Computed values

Calculations on a surface Ru atom (bonded to 9 Ru, and to 2 O of the adsorbate; 1.1 Å below the adsorbate-free surface's top heavy atom) beside reacted O2 (split into 2 × O (on Ru)) on Ru(0001) with a quarter monolayer of atomic oxygen adsorbed at hcp hollows in a (2×2) arrangement (surface coverage 0.99 nm⁻²) with r2SCAN on r2SCAN+rVV10 geometries (remark: other products may be lower) yield a Bader charge on Ru in the ground state of 0.46 e and a net Bader charge of the core-ionized ruthenium atom, core-hole charge included of 0.13 e.